Simulation summary

According to PBE, Sn3RuMoO4 [R3m] has a calculated least direct gap of 0.94 eV.

At the r2SCAN level, the titanium rhodium hydride Ti3RhH4 [P4/mmm, no. 123] shows a density of 5.79 g/cm³, an energy above competing phases of 25 meV/atom, a cohesive energy of 4.19 eV/atom and a states at Fermi level of 0.53 per eV per atom.

At the r2SCAN level, the strontium tungsten rhenium oxide Sr2WRe2O12 [Pba2, no. 32] shows a density of 4.55 g/cm³, an energy above competing phases of 69 meV/atom and a cohesive energy of 5.94 eV/atom.

According to r2SCAN+rVV10, from the optical spectrum, NaBe2As2 [Pnma] has a plasma energy of the free electrons of 3.50 eV.